DFT results

Calculations on an In dangling bond (backed by two As and one O) near the interface of Al2O3 on In-terminated InAs(001) (0.7 Å into the InAs from interface 2, the lower cation-terminated (001) face of InAs against Al2O3, total charge +1, reaction: In-H → bare In + H in a nearby bond) with r2SCAN (remark: one path at one site in one model; may include a change elsewhere in the stack; not checked against measurements) yield an energy of the transition state relative to the neutral passivated site alone and a hole at the valence edge of InAs of 0.77 eV and an energy of the final state relative to the neutral passivated site alone and a hole at the valence edge of InAs of -0.27 eV.